First-principles data

Within ωB97M-V//ωB97X-D3(BJ), the gas-phase ion-pair formation e⁻ + GeMe(OH) → GeMe⁺ + OH⁻ + e⁻ (remark: not checked against measurements) is found to have a thermochemical threshold energy at 0 K of 9.57 eV. Within ωB97M-V//ωB97X-D3(BJ), the gas-phase ion-pair formation e⁻ + AsHI → AsI⁺ + H⁻ + e⁻ (remark: not checked against measurements) is found to have a thermochemical threshold energy at 0 K of 10.42 eV. Within r²SCAN-D4//ωB97X-D3(BJ), the gas-phase ion-pair formation e⁻ + In(SiH3)3 → In(SiH3)2⁺ + SiH3⁻ + e⁻ (remark: not checked against measurements) is found to have a thermochemical threshold energy at 0 K of 7.28 eV. the gas-phase dissociative electron attachment e⁻ + InMe3(NCMe) → InMe3⁻ + MeCN (NCMe: acetonitrile) was studied in r²SCAN-D4//ωB97X-D3(BJ) (remark: not checked against measurements), where its thermochemical threshold energy at 0 K equals 0.13 eV. Within B2GP-PLYP-D3(BJ)//ωB97X-D3(BJ), the gas-phase ion-pair formation e⁻ + AlMe2(NiPr2) → AlMe(NiPr2)⁺ + CH3⁻ + e⁻ (remark: not checked against measurements) is found to have a thermochemical threshold energy at 0 K of 9.02 eV. Within PBE0-D3(BJ)//ωB97X-D3(BJ), the gas-phase dissociative electron attachment e⁻ + MnOBr → MnO⁻ + Br (remark: not checked against measurements) is found to have a thermochemical threshold energy at 0 K of 1.97 eV. Within B2GP-PLYP-D3(BJ)//ωB97X-D3(BJ), the gas-phase dissociative ionization e⁻ + RuCpMe → RuMe⁺ + Cp + 2 e⁻ (remark: not checked against measurements; a ground state's spin is unsure) is found to have a thermochemical threshold energy at 0 K of 11.62 eV. Within r²SCAN-D4//ωB97X-D3(BJ), the gas-phase dissociative ionization e⁻ + WCl5(NHMe) → WCl4(NHMe)⁺ + Cl + 2 e⁻ (remark: not checked against measurements) is found to have a thermochemical threshold energy at 0 K of 10.22 eV. Within r²SCAN-D4//ωB97X-D3(BJ), the gas-phase dissociative ionization e⁻ + TaCl4(dmp) → TaCl3(dmp)⁺ + Cl + 2 e⁻ (dmp: 3-dimethylaminopropyl) (remark: not checked against measurements) is found to have a thermochemical threshold energy at 0 K of 9.84 eV. Within CCSD(T)//ωB97X-D3(BJ), the gas-phase dissociative electron attachment e⁻ + PhNHMe → Ph + NHMe⁻ (parent molecule: N-methylaniline) (remark: not checked against measurements) is found to have a thermochemical threshold energy at 0 K of 3.83 eV. Within ωB97M-V//ωB97X-D3(BJ), the gas-phase dissociative electron attachment e⁻ + Al(CF3)Cl2 → Al(CF3)Cl + Cl⁻ (remark: not checked against measurements) is found to have a thermochemical threshold energy at 0 K of 1.46 eV. Within CCSD(T)//ωB97X-D3(BJ), the gas-phase ion-pair formation e⁻ + ReO2Me → ReO2⁻ + CH3⁺ + e⁻ (remark: not checked against measurements; some of this molecule's thresholds have a large triples correction) is found to have a thermochemical threshold energy at 0 K of 10.73 eV. Within ωB97M-V//ωB97X-D3(BJ), the SF₃ + Br⁻ channel of DEA to gaseous SF₃Br (remark: not checked against measurements) is found to have a thermochemical threshold energy at 0 K of -1.49 eV. Within B2GP-PLYP-D3(BJ)//ωB97X-D3(BJ), the gas-phase reaction e + WO(OH) → OH⁺ + WO + 2e (remark: not checked against measurements; a ground state's spin is unsure) is found to have a thermochemical threshold energy at 0 K of 17.75 eV. Within ωB97M-V//ωB97X-D3(BJ), the dissociative attachment process e + AlClBr → Br + AlCl⁻ in the gas phase (remark: not checked against measurements) is found to have a thermochemical threshold energy at 0 K of 2.09 eV. e + In(CF₃) → In+ + CF₃- + e (ion-pair production, gas phase) was studied in CCSD(T)//ωB97X-D3(BJ) (remark: not checked against measurements), where its thermochemical threshold energy at 0 K equals 6.46 eV. the gas-phase dissociative ionization e⁻ + AlH2(NHMe) → AlH2 + NHMe⁺ (rearranged) + 2 e⁻ was studied in ωB97M-V//ωB97X-D3(BJ) (remark: not checked against measurements), where its thermochemical threshold energy at 0 K equals 10.33 eV. NH₂⁻ formation from gaseous WF₃(NH₂) by electron-induced ion-pair dissociation, leaving WF₃⁺ was studied in r²SCAN-D4//ωB97X-D3(BJ) (remark: not checked against measurements; a ground state's spin is unsure), where its thermochemical threshold energy at 0 K equals 11.45 eV. Within ωB97M-V//ωB97X-D3(BJ), the gas-phase dissociative electron attachment e⁻ + WO2(NMe2)2 → WO2(NMe2)⁻ + NMe2 (remark: not checked against measurements) is found to have a thermochemical threshold energy at 0 K of 1.98 eV. Within r²SCAN-D4//ωB97X-D3(BJ), O₂CH⁻ formation from gaseous Ga(O₂CH)₂ by electron-induced ion-pair dissociation, leaving Ga(O₂CH)⁺ (remark: not checked against measurements) is found to have a thermochemical threshold energy at 0 K of 8.29 eV. the gas-phase dissociative electron attachment e⁻ + TiCpH3 → TiH3 + Cp⁻ was studied in r²SCAN-D4//ωB97X-D3(BJ) (remark: not checked against measurements), where its thermochemical threshold energy at 0 K equals 2.29 eV. dissociative ionization of gaseous HSO₂ into S(O)H + O⁺ + 2 e⁻ by electron impact was studied in CCSD(T)//ωB97X-D3(BJ) (remark: not checked against measurements), where its thermochemical threshold energy at 0 K equals 17.25 eV. Within ωB97M-V//ωB97X-D3(BJ), the gas-phase dissociative electron attachment e⁻ + SiCl(OMe)3 → SiCl(OMe)2⁻ + OCH3 (remark: not checked against measurements) is found to have a thermochemical threshold energy at 0 K of 3.09 eV. the gas-phase dissociative electron attachment e⁻ + Hf(MeCp)(NMe2) → Hf(MeCp)⁻ + NMe2 was studied in r²SCAN-D4//ωB97X-D3(BJ) (remark: not checked against measurements; a ground state's spin is unsure), where its thermochemical threshold energy at 0 K equals 3.23 eV.